We ran rVV10 on BiIn3S2Te4 (R3m, no. 160) and found that its DOS near EF (about ±0.2 eV) is 0.298 states/eV per atom.

We ran DFT-LDA on WAu5 intermetallic (R32, no. 155) (remark: doubtful: the cells may be in different spin or electronic states, so their differences needn't come from the stated change) and found that its DOS near EF (about ±0.2 eV) is 0.910 states/eV per atom.